DFT results

compound & case & theory & remark & result \\
\hline
the reaction SiH4* + Cl* → SiH3* + HCl* on Ru(0001) precovered with 5.9 Cl per nm² & 1.02 nm² cell & rev-vdW-DF2 & this method missed its lab check on clean surfaces' barriers & ETS − E(separately adsorbed products) 1.00 eV \\
the reaction H2O* → OH* + H* on Mo(321) precovered with 2.7 CH2CHCH2 per nm² & 1.11 nm² cell & RPBE//rev-vdW-DF2 & - & ETS − E(separately adsorbed products) 1.77 eV; ΔΔE_TS (covered − clean, each vs. gas phase) 0.28 eV \\
splitting of surface-bound SiH3Cl into adsorbed SiH3 and one chlorine adatom on the silicon-terminated (112) face of tetragonal MoSi2 precovered with 6.5 bromine atoms per square nanometer & 1.24 nm² cell & r2SCAN+rVV10//rev-vdW-DF2 & the same calculation in rev-vdW-DF2 missed its lab check on clean surfaces' barriers; the surface itself rearranges; the layer rearranges into a higher form than its reference, and a lower one may exist; the layer has a lower arrangement that the search missed; the barrier may be too high, as the path starts above the reactants' lowest state & ETS − E(separately adsorbed products) 2.13 eV \\
the reaction SiH2Cl2* → SiH2Cl* + Cl* on Si-terminated CoSi2(111) precovered with 0.7 iPr-dad per nm² & 1.49 nm² cell, iPr-dad: 1,4-diisopropyl-1,4-diazabutadiene & RPBE//rev-vdW-DF2 & - & ETS − E(separately adsorbed products) 1.40 eV; transition-state level on the energy profile, with the gas-phase reactant as zero 0.98 eV \\